Calculated properties

[MS-PBEl] Nb6MoRu (Pmmm): DOS within ~0.4 eV of E_F = 0.736 states/eV per atom
[PBEsol] ZrTiIr4Cu2 (P4/mmm), -2% biaxial strain in the (100) plane: DOS within ~0.4 eV of E_F = 0.710 states/eV per atom, E_strained − E_unstrained = 13.69 meV atom⁻¹, direction-averaged in-plane stress σ_ip (positive for tension) = -7.675 GPa
[PBEsol] monoclinic Ag3 Pd1 Zn1 (#8): DOS within ~0.4 eV of E_F = 0.306 states/eV per atom
[AM05] Sc2CrCu9 (P4/mmm): DOS within ~0.4 eV of E_F = 0.645 states/eV per atom, spin polarisation near the Fermi level = -1.29 %, highest spin magnetic moment among all atomic sites = 3.527 μB
[rVV10] monoclinic Nb1 Se3 Te1 Zr1 (#6), (001) biaxial strain, ε_∥ = +3%, ε_⊥ = 0: DOS within ~0.4 eV of E_F = 0.613 states/eV per atom, E_strained − E_unstrained = 17.48 meV atom⁻¹, direction-averaged in-plane stress σ_ip (positive for tension) = 3.348 GPa
[PBEsol] trigonal Al4 In2 N5 Sb1 (#156): DOS within ~0.4 eV of E_F = 0.135 states/eV per atom
[HSE06] tetragonal Al9 Ni1 Ru2 Ta4 (#99): DOS within ~0.4 eV of E_F = 0.455 states/eV per atom
[PBEsol] rhombohedral Co1 Fe3 V1 Zr1 (#160), at the lattice parameters of ZrNbFe3Co (remark: doubtful): DOS within ~0.4 eV of E_F = 1.287 states/eV per atom, highest spin magnetic moment among all atomic sites = 1.514 μB
[r2SCAN] tetragonal Fe1 Mn3 Ti4 (#139), I4/mmm site ordering, fraction of unlike pairs = 42%: DOS within ~0.4 eV of E_F = 1.076 states/eV per atom, energy relative to the ordered P4/mmm structure = -0.925 meV atom⁻¹
[PBEsol] Hf6TiMnPd4 (I4mm), +3% shear strain between [110] and [001] (remark: not the ground state): DOS within ~0.4 eV of E_F = 0.810 states/eV per atom, spin polarisation near the Fermi level = 8.45 %, highest spin magnetic moment among all atomic sites = 3.034 μB, E_strained − E_unstrained = 3.042 meV atom⁻¹, tangential stress = 1.962 GPa
[HSE12s] monoclinic Pd1 Pt1 Si4 V6 (#6), under uniaxial strain of -2% in the [010] direction: DOS within ~0.4 eV of E_F = 0.439 states/eV per atom
[PBEsol] Pt3Ni5 (R3m), no spin: DOS within ~0.4 eV of E_F = 2.113 states/eV per atom, ΔE relative to the ferromagnetic (FM) start = 47.29 meV per Ni atom
[r2SCAN] cubic Ga1 Hf4 O8 (#216), biaxial ε_∥ = -1.5%, (001) plane: DOS within ~0.4 eV of E_F = 0.220 states/eV per atom, E_strained − E_unstrained = 2.674 meV atom⁻¹, direction-averaged in-plane stress σ_ip (positive for tension) = -1.653 GPa
[HSE06] RhNiPt2Al4 (Imm2), -2.4% uniaxial strain along [010]: DOS within ~0.4 eV of E_F = 0.323 states/eV per atom
[PBEsol] monoclinic B4 Fe3 Mn1 (#12): DOS within ~0.4 eV of E_F = 0.663 states/eV per atom, spin polarisation near the Fermi level = -36.30 %, highest spin magnetic moment among all atomic sites = 1.639 μB, energy relative to the ordered Pmm2 structure = -3.214 meV atom⁻¹
[r2SCAN] tetragonal Ag1 Co2 Cu1 (#99): DOS within ~0.4 eV of E_F = 0.602 states/eV per atom, spin polarisation near the Fermi level = -53.06 %, highest spin magnetic moment among all atomic sites = 1.957 μB
[r2SCAN] tetragonal Co2 Fe5 Ni1 (#123): DOS within ~0.4 eV of E_F = 0.587 states/eV per atom, spin polarisation near the Fermi level = -55.84 %, highest spin magnetic moment among all atomic sites = 2.934 μB
[PBEsol] trigonal Pt1 S10 Sn2 V2 (#164) (remark: doubtful: the average over energy may be far from the value at the Fermi level itself, and can even change the other way): DOS within ~0.4 eV of E_F = 0.366 states/eV per atom
[r2SCAN] orthorhombic Ag3 Ge1 S4 (#31): DOS within ~0.4 eV of E_F = 0.594 states/eV per atom
[HSE06] ZrTa2Fe3 (P4/mmm), spins alternating (100) planes: DOS within ~0.4 eV of E_F = 0.561 states/eV per atom, highest spin magnetic moment among all atomic sites = 3.168 μB, ΔE relative to the FM-initialized calculation = 41.96 meV per Fe atom
[r2SCAN+rVV10] tetragonal Ba1 C6 Ta4 (#123): DOS within ~0.4 eV of E_F = 0.489 states/eV per atom
[PBEsol] monoclinic ordered Ga0.5Al0.5As0.125P0.125Sb0.75 (#8), at p = 3 GPa: DOS within ~0.4 eV of E_F = 0.058 states/eV per atom
[PBEsol] orthorhombic Fe1 Ga1 Ir2 Pd1 Ti2 Zn1 (#24), under uniaxial strain of +1.2% in the [100] direction: DOS within ~0.4 eV of E_F = 0.388 states/eV per atom, spin polarisation near the Fermi level = 12.51 %, highest spin magnetic moment among all atomic sites = 0.419 μB, E_strained − E_unstrained = 1.207 meV atom⁻¹, uniaxial stress (tension positive) = 1.877 GPa
[MS-PBEl] hexagonal B4 Cr1 W1 (#191): DOS within ~0.4 eV of E_F = 0.371 states/eV per atom, spin polarisation near the Fermi level = 7.86 %, highest spin magnetic moment among all atomic sites = 2.209 μB